Simulation summary

Within r2SCAN with spin–orbit coupling, C7H8CuIN2O (P-1, triclinic) is found to have a band gap E_g including spin-orbit coupling (r2SCAN) of 1.68 eV.
Within r2SCAN with spin–orbit coupling, GePTe (Pnna) is found to have a band gap E_g including spin-orbit coupling (r2SCAN) of 1.16 eV.
Within r2SCAN with spin–orbit coupling, BeAg2GeSe4 (I-4, tetragonal) is found to have a band gap E_g including spin-orbit coupling (r2SCAN) of 1.08 eV.
CeRaN2 (P6_3/mmc, hexagonal) was studied in r2SCAN with spin–orbit coupling, where its band gap E_g including spin-orbit coupling (r2SCAN) equals 1.02 eV.
Within r2SCAN with spin–orbit coupling, K3Na4Si3BF22 (Imm2, orthorhombic) is found to have a band gap E_g including spin-orbit coupling (r2SCAN) of 8.23 eV.
Within r2SCAN with spin–orbit coupling, AlBiTeO6 (P-31c, trigonal) is found to have a band gap E_g including spin-orbit coupling (r2SCAN) of 2.58 eV.
Within r2SCAN with spin–orbit coupling, LaBa2SbO6 (Fm-3m, cubic) is found to have a band gap E_g including spin-orbit coupling (r2SCAN) of 4.94 eV.
Os2K4OCl10 (I4/mmm, tetragonal) was studied in r2SCAN with spin–orbit coupling, where its band gap E_g including spin-orbit coupling (r2SCAN) equals 0.61 eV.